At the r2SCAN level, an extra Br atom in amorphous Ti35Si22N43 (in one cell, at the highest saddle of the easiest endless path, with nearby atoms Ti 2.40, Ti 2.42, Ti 2.44, N 2.57, Ti 2.59, N 2.71, Ti 2.74 Å away) (remark: a learned potential made the glass; no mode is imaginary here, as the unstable one also moves the host) shows a ν_min of the three Br modes (host fixed) of 106 cm^-1, a ν2 of Br (fixed host, ν1 ≤ ν2 ≤ ν3) of 236 cm^-1 and a wavenumber of the highest of three localised bromine modes in a rigid host of 277 cm^-1.